Computed values

| Compound | Case | Theory | Energy relative to the R3m structure [meV/atom] |
|---|---|---|---|
| 2H-silicon carbide | wurtzite input cell | GFN1-xTB (tight binding) | 23.86 |